- Pca2₁ HfO$_2$ with 18.8% Y on cation sites, compensated by vacancies on 4.69% of O sites, stress-free, one quasi-random Hf26Y6O61 cell, single domain, axis 1 the long one and 3 along the polarization as counted from fluorite: r²SCAN+rVV10 (remark: not checked against measurements; the polar phase is strongly distorted) stiffness tensor element c$_{11}$ 354 GPa, stiffness tensor element c$_{22}$ 408 GPa, stiffness tensor element c$_{33}$ 406 GPa, stiffness tensor element c$_{23}$ 137 GPa, stiffness tensor element c$_{13}$ 118 GPa, stiffness tensor element c$_{12}$ 129 GPa
- wurtzite Al$_{0.67}$Sc$_{0.33}$N with Be on 2.08% of the cation sites and O on 2.08% of the anion sites, stress-free, one quasi-random Al31Sc16BeN47O cell, single domain: r2SCAN (remark: not checked against measurements) stiffness tensor element c$_{11}$ 303 GPa, stiffness tensor element c$_{12}$ 142 GPa, stiffness tensor element c$_{13}$ 127 GPa, stiffness tensor element c$_{33}$ 209 GPa, stiffness tensor element c$_{44}$ 101 GPa
- Sc/Nb co-substituted Pca2₁ HfO$_2$ (Sc on 3.12% of cation sites, Nb on 3.12% of cation sites), stress-free, one quasi-random Hf30ScNbO64 cell, single domain, axis 1 the long one and 3 along the polarization as counted from fluorite: HSE06 (remark: not checked against measurements) stiffness tensor element c$_{11}$ 369 GPa, stiffness tensor element c$_{22}$ 419 GPa, stiffness tensor element c$_{33}$ 412 GPa, stiffness tensor element c$_{23}$ 132 GPa, stiffness tensor element c$_{13}$ 102 GPa, stiffness tensor element c$_{12}$ 139 GPa
- Pca2₁ Hf$_{0.5}$Zr$_{0.5}$O$_2$ with 3.12% Sr on cation sites, compensated by vacancies on 1.56% of O sites, (001) film at -2% biaxial strain, one quasi-random Zr16Hf15SrO63 cell, single domain, axis 1 the long one and 3 along the polarization as counted from fluorite: r²SCAN+rVV10 (remark: not checked against measurements) stiffness tensor element c$_{11}$ 437 GPa, stiffness tensor element c$_{22}$ 378 GPa, stiffness tensor element c$_{33}$ 400 GPa, stiffness tensor element c$_{23}$ 140 GPa, stiffness tensor element c$_{13}$ 139 GPa, stiffness tensor element c$_{12}$ 191 GPa
- polar orthorhombic (Pca21) HfO2 with Ce on 6.25% of the cation sites, stress-free, one quasi-random Hf30Ce2O64 cell, single domain, axis 1 the long one and 3 along the polarization as counted from fluorite: HSE06 (remark: not checked against measurements) stiffness tensor element c$_{11}$ 366 GPa, stiffness tensor element c$_{22}$ 415 GPa, stiffness tensor element c$_{33}$ 407 GPa, stiffness tensor element c$_{23}$ 136 GPa, stiffness tensor element c$_{13}$ 107 GPa, stiffness tensor element c$_{12}$ 143 GPa
- Pca2_1 ZrO$_2$:(La,Y) with 3.12% La and 3.12% Y on the cation sublattice and 1.56% charge-compensating V_O on the O sublattice, stress-free, one quasi-random Zr30LaYO63 cell, single domain, axis 1 the long one and 3 along the polarization as counted from fluorite: LDA (remark: not checked against measurements) stiffness tensor element c$_{11}$ 379 GPa, stiffness tensor element c$_{22}$ 364 GPa, stiffness tensor element c$_{33}$ 354 GPa, stiffness tensor element c$_{23}$ 122 GPa, stiffness tensor element c$_{13}$ 125 GPa, stiffness tensor element c$_{12}$ 156 GPa
- Pca2₁ Hf$_{0.5}$Zr$_{0.5}$O$_2$ with 3.12% Mg on cation sites, compensated by vacancies on 1.56% of O sites, (001) film at 0% biaxial strain, one quasi-random Zr16Hf15MgO63 cell, single domain, axis 1 the long one and 3 along the polarization as counted from fluorite: r²SCAN+rVV10 (remark: not checked against measurements) stiffness tensor element c$_{11}$ 374 GPa, stiffness tensor element c$_{22}$ 390 GPa, stiffness tensor element c$_{33}$ 390 GPa, stiffness tensor element c$_{23}$ 129 GPa, stiffness tensor element c$_{13}$ 113 GPa, stiffness tensor element c$_{12}$ 146 GPa
- wurtzite AlN with O on 6.25% of the anion sites and compensating vacancies on 2.08% of the cation sites, (0001) film at -1% biaxial strain, Al47N45O3 cell, single domain: PBEsol (remark: not checked against measurements) stiffness tensor element c$_{11}$ 377 GPa, stiffness tensor element c$_{12}$ 144 GPa, stiffness tensor element c$_{13}$ 105 GPa, stiffness tensor element c$_{33}$ 363 GPa, stiffness tensor element c$_{44}$ 103 GPa